First-principles data

PBE0-D3(BJ) run on gaseous [Sc(iBu)3]2 finished: dipole moment = 0.02 D, orbital energy of the HOMO = -5.95 eV, computed H-L gap = 5.32 eV, vibrational zero-point energy = 1890.1 kJ mol⁻¹, absolute entropy at 298 K (standard state) = 973 J/(mol K), strongest IR band position (harmonic) = 3111 cm⁻¹
rev-vdW-DF2 run on clean Si(111)-2×2 with adatoms, band of the symmetric Ge-H stretch of GeH3 bonded to Si (one mode per cell) at the reacting site after the step GeH4(g) → GeH3* + H* (at an adatom and the nearest rest atom (bare Si and bare Si)), 1.5 nm² cell (remark: the product may have lower forms) finished: wave number (harmonic) = 2036 cm⁻¹
rev-vdW-DF2 run on conversion of adsorbed CH3C(O)O and adsorbed oxygen into adsorbed CH2C(O)O and adsorbed OH on Mo(110) (remark: not checked against measurements) finished: reaction energy for separately adsorbed reactants and products = 0.90 eV
HSE06 on r²SCAN geometries run on amorphous InGaZnO4 quenched at 3 K/ps, Ga atom (bonded to 4 O at 1.79 to 1.89 Å), defect-free, melt-quenched sample 3 (remark: such values missed their lab check; a learned potential made the glass) finished: ⁷¹Ga C_Q = -21.9 MHz
scalar-relativistic r²SCAN run on neutral Sc atom interacting with a neutral Mn atom in vacuum, lowest-lying state found, taken as positive with the positive pole at Mn finished: dipole moment at a separation of 0.2 Å = 1.44 D, dipole moment at a separation of 0.25 Å = -2.43 D, dipole moment at a separation of 0.3 Å = -2.50 D, dipole moment at a separation of 0.35 Å = -2.61 D, dipole moment at a separation of 0.4 Å = -2.69 D, dipole moment at a separation of 0.45 Å = -2.74 D
rev-vdW-DF2//r²SCAN+rVV10 run on amorphous SiO2 with 4.1 OH per nm², reaction O-H* + RuO4 → O-RuO3(OH)* at a full inhibitor layer of butyl(dimethylamino)dimethylsilane (bound by SiMe2(nBu)(NMe2) + H* → SiC6H15* + C2H7N; 2.1 per nm²), 1.45 nm² cell (remark: not checked against measurements; one patch of a glass that a learned potential made; the slab has a lower form) finished: TS energy relative to separated reactants = 1.04 eV, activation barrier from the adsorbed state = 1.54 eV, inhibitor-induced shift in transition-state energy (inhibited minus uninhibited surface, each at its best site) = 0.33 eV, energy change of reaction from isolated reactants to adsorbed products = 0.88 eV
PBEsol + a wind-force scattering model run on gold (Fm-3m, cubic), jump of one solute Sn atom into a neighboring Au vacancy, migration path of 2.92 Å, initial-to-final site vector (0, 0.5, 0.5) in crystal coordinates (remark: the same calculation in r2SCAN missed its lab check) finished: electron-wind coefficient K = Z*_wind ρ for current along the jump (negative for a push along the electron flow) = -261 μΩ cm
r²SCAN+rVV10 run on otherwise H-terminated 4H-SiC(0001), reaction H(g) + F* → HF(g) (abstraction by a radical) at a surface Si atom, adjacent Si-H group, surface supercell of 0.98 nm² finished: R(H-F) in the transition-state geometry, new bond = 1.06 Å, TS bond length of the Si–F bond that is cleaved = 1.89 Å, lower bound on the imaginary vibrational wavenumber of the transition state = 846 cm⁻¹
HISS run on interstitial F in amorphous In-Ga oxide (In:Ga = 1:1), at a site where it rests at charge -1 as a fluoride ion, with F bonded to In at 2.14 Å, Fermi level at the conduction band minimum, against ½F2 (remark: a learned potential made the glass; not checked against measurements; one site in one model) finished: ΔEf (charge -1) = -3.69 eV
scalar-relativistic ωB97M-V run on an isolated pair of neutral Cu and Ba atoms, lowest electronic state found, relative to the separate atoms (remark: not checked against measurements) finished: energy relative to the separated atoms at R = 0.7 Å = 739.6 eV, energy relative to the separated atoms at R = 0.8 Å = 440.8 eV, energy relative to the separated atoms at R = 0.9 Å = 263.5 eV, energy relative to the separated atoms at R = 1 Å = 160.5 eV, energy relative to the separated atoms at R = 1.1 Å = 100.5 eV, energy relative to the separated atoms at R = 1.2 Å = 64.36 eV
ωB97M-V/SMD//B3LYP-D4 run on the second transition state in the aqueous cleavage of the Si-O bond of Si(OH)F2-OSi(OH)3 (a cluster model of SiO2) by HF2⁻ with NH4⁺, 3 further explicit waters, etchant at 1 mol/L, its parts already together, associative path; at this point: Si-F forms and H transfer finished: Si-O WBO (bond to leaving group) = 0.60, IAO partial charge of the central Si = 1.97 e, IAO partial charge of the leaving oxygen atom = -1.04 e, WBI(Si–F, forming) = 0.17
HSE06 on r²SCAN+rVV10 geometries run on tetragonal P42/nmc HfO2 with Si substituting 6.25% of the cations, Hf30Si2O64 SQS supercell, one configuration, matched to the polar phase's (001) plane at 0% biaxial strain, own lowest-energy orientation (remark: not checked against measurements; the tetragonal cell is distorted, and is tetragonal only on average) finished: highest occupied level relative to that of the polar Pca2_1 film, aligned at the anions = -0.09 eV, conduction-band offset relative to the polar Pca21 film (anion-aligned) = 0.06 eV